Computed values

Calculations on Fe3SnGe in R3m (-0.75% biaxial strain in the (0001) plane) with GGA-PBE yield a V/N of 15 Å³/atom. With SevenNet-0 (machine-learned potential), we obtain for Zr3GeO8 in Pmmm a minimum optical phonon frequency ω_min at the Γ point (imaginary modes negative) of 57.74 cm-1. Calculations on ordered Sn0.5Si0.5O2 in Pmmm (at 10 GPa) with PBE+D3(BJ) yield a CBM effective mass of 0.27 m_0. Calculations on Zr5CuSn3 in P63/mcm (+1.5% uniaxial strain along [0001]) with GGA-PBEsol yield a V/N of 21 Å³/atom. Calculations on GaAl2N3 in Cm (-2.4% uniaxial strain along [100]) with SevenNet-l3i5 (machine-learned potential) yield an E(ε) − E(0) of 5.547 meV/atom and a uniaxial stress (+ tensile, − compressive) of -6.736 GPa. Calculations on W2V3C5 in I-4m2 with PET-MAD-S 1.6 (machine-learned potential) yield a V/N of 12 Å³/atom. Calculations on TiSn3S6Se2 in Cm (-1.2% biaxial strain in the (001) plane) with PET-MAD-S 1.6+D3(BJ) (machine-learned potential) yield an E(ε) − E(0) of 2.283 meV/atom and a mean in-plane stress σ∥ (positive = tensile) of -1.337 GPa. Calculations on hexagonal K3Sb with GGA-PBEsol yield a CBM effective mass of 0.11 m_0. Calculations on Cd2Sn2SSe3 in R3m (+1% biaxial strain in the (10-10) plane) with LDA yield a V/N of 23 Å³/atom. Calculations on AuAlO2 in P3m1 with MS2 yield an average Fermi velocity of 1.483 10⁵ m/s. With GGA-PBE, we obtain for Zn4InGaO7 in P63/mmc (+1.2% biaxial strain in the (0001) plane) a CBM effective mass of 0.16 m_0. Calculations on ScAlBN3 in P3m1 with PET-OMAD-S (machine-learned potential) (remark: without LO-TO splitting) yield a highest-frequency Γ mode without LO–TO splitting of 1030 cm-1.